First-principles data

NbCo2 in P63/mmc, no. 194, +1.6% biaxial strain in the (0001) plane
functional: HISS
calculated Eg: 0.00 eV
measured: unstrained NbCo2 (MgCu2 type, Fd-3m): band gap = 0 eV (a metal, no gap)

ordered PbHgS1.5Te0.5 in R3m, no. 160
functional: HSE
calculated Eg: 0.93 eV

Mg5SSeTe3 in R3m, +2.4% uniaxial strain along [1-100]
functional: HSE
calculated Eg: 2.44 eV

C2H10BN in P21/c, no. 14
functional: HSE06+D3
calculated Eg: 7.75 eV

V4Co5Sb5 in I-4, no. 82, +1% biaxial strain in the (100) plane
functional: HSE
calculated Eg: 1.31 eV

Au2CdGeS4 in Pmn21, no. 31
functional: r²SCAN
calculated Eg: 1.40 eV

C11b Cr2Al, +2% uniaxial strain along [100]
functional: HSE
calculated Eg: 0.00 eV

LaLuO3 in R-3c
functional: WC
calculated Eg: 3.78 eV
measured: LaLuO3 (perovskite, Pnma): optical gap = 5.6 eV